First-principles data

| compound | space group | method | result |
|---|---|---|---|
| Sc<sub>2</sub>NiGe | P2<sub>1</sub>/m | r²SCAN | ρ × λ (worst axis) 205 ×10⁻¹⁶ Ω m² |
| Ru<sub>6</sub>Ga<sub>5</sub>Ge | Cmmm | r²SCAN | ρ × λ (worst axis) 8.34 ×10⁻¹⁶ Ω m² |
| YZr<sub>5</sub>In<sub>6</sub> | Immm | r²SCAN | ρ × λ (worst axis) 18.7 ×10⁻¹⁶ Ω m²; charge-current spin polarization P<sub>j</sub> 20 % |
| Zr<sub>3</sub>PdPt<sub>2</sub>Al<sub>3</sub> | P-62m | r²SCAN | ρ × λ (worst axis) 297 ×10⁻¹⁶ Ω m² |
| Ti<sub>5</sub>NbZn<sub>6</sub> | Immm | r²SCAN | ρ × λ (worst axis) 32.4 ×10⁻¹⁶ Ω m² |
| LiAc2IrO6 | P21/c | r²SCAN | ρ × λ (worst axis) 443 ×10⁻¹⁶ Ω m²; charge-current spin polarization P<sub>j</sub> -100 % |
| VWIr<sub>6</sub> | P4/mmm | r²SCAN | ρ × λ (worst axis) 10.8 ×10⁻¹⁶ Ω m² |
| ScMgIr<sub>4</sub>Ga<sub>2</sub> | P4/mmm | r²SCAN | ρ × λ (worst axis) 18.7 ×10⁻¹⁶ Ω m² |
| TlAc<sub>3</sub>O<sub>3</sub> | C2/m | r²SCAN+rVV10 | ρ × λ (worst axis) 663 ×10⁻¹⁶ Ω m² |
| FeNi2Al3 | P4/mmm | r²SCAN | ρ × λ (worst axis) 26.1 ×10⁻¹⁶ Ω m² |
| NiPd<sub>3</sub>Sn<sub>6</sub> | P2<sub>1</sub>/c | r²SCAN | ρ × λ (worst axis) 24.6 ×10⁻¹⁶ Ω m² |
| Ru2TaSi | I4/mmm | r²SCAN | ρ × λ (worst axis) 48.6 ×10⁻¹⁶ Ω m² |
| Sc<sub>2</sub>Hf<sub>2</sub>Zr<sub>3</sub> | C2/m | r²SCAN | ρ × λ (worst axis) 27.3 ×10⁻¹⁶ Ω m² |
| Sr<sub>5</sub>Ga<sub>2</sub>As | I4/mcm | r²SCAN | ρ × λ (worst axis) 92.9 ×10⁻¹⁶ Ω m²; charge-current spin polarization P<sub>j</sub> 7 % |
| ScZrGa<sub>2</sub> | Amm2 | r²SCAN | ρ × λ (worst axis) 32.8 ×10⁻¹⁶ Ω m² |
| Ca<sub>6</sub>Pt<sub>2</sub>O | P2<sub>1</sub>/c | r²SCAN | ρ × λ (worst axis) 52.0 ×10⁻¹⁶ Ω m² |
| ZrMnRh<sub>4</sub>Zn<sub>2</sub> | P4/mmm | r²SCAN | ρ × λ (worst axis) 20.4 ×10⁻¹⁶ Ω m² |
| BaPt2Ge2 | C2/c | r²SCAN | ρ × λ (worst axis) 39.2 ×10⁻¹⁶ Ω m² |
| Y<sub>3</sub>Ir<sub>4</sub>Sn<sub>4</sub> | Immm | r²SCAN | ρ × λ (worst axis) 47.1 ×10⁻¹⁶ Ω m² |
| La<sub>3</sub>Ag<sub>3</sub>Ga<sub>8</sub> | Immm | r²SCAN | ρ × λ (worst axis) 54.5 ×10⁻¹⁶ Ω m² |
| ordered SrAg<sub>3</sub>Ga<sub>0.5</sub>Al<sub>0.5</sub> | C2/m | r²SCAN | ρ × λ (worst axis) 27.0 ×10⁻¹⁶ Ω m² |
| Ca<sub>6</sub>Mg<sub>3</sub>In | P2<sub>1</sub>/m | r²SCAN | ρ × λ (worst axis) 37.9 ×10⁻¹⁶ Ω m² |
| FePt<sub>2</sub>O<sub>6</sub> | P-31m | r²SCAN | ρ × λ (worst axis) 69.4 ×10⁻¹⁶ Ω m²; charge-current spin polarization P<sub>j</sub> -98 % |
| NiRu<sub>2</sub>Ir<sub>3</sub> | P2<sub>1</sub>/m | r²SCAN | ρ × λ (worst axis) 10.5 ×10⁻¹⁶ Ω m² |